Simulation summary

Within DFT (PBE), the (010) surface of AgAlSSe in Cc, no. 9 (12.2 Å thick layer) is found to have an electron affinity of 4.1 eV.
Within SevenNet-0 (machine-learned potential), HfZrTiSiO8 in P2, no. 3 (remark: doubtful: the cell and its end members may not have kept one structure) is found to have an energy of mixing from HfZrTi2O8 and HfZrSi2O8 in the P2 structure of 8.597 meV/atom.
SnPbGe2Se3S in Cm, no. 8 was studied in GLLB-SC, where its hole mass (harmonic mean over directions) equals 0.795 m_e.
An As atom occupying a Se lattice site in a sheet of Al2SeS (1 of 9 replaced) was studied in DFT (PBEsol), where its substitution energy equals 2.2 eV.